Calculated properties

crystal	system	method	shortest adsorbate–surface F–Pd distance [Å]	largest change in d(W–F) from the free to the adsorbed molecule [Å]
WF6 adsorbed on bare Pd(111)	coverage 0.95 per nm², intact	r2SCAN+rVV10	2.61	0.024